DFT results

Crystal & Space group & Theory & N(E) within ~0.2 eV of EF [states/eV per atom] \\
\hline
AuCoP & P4/nmm, tetragonal & PBEsol+SOC & 0.814 \\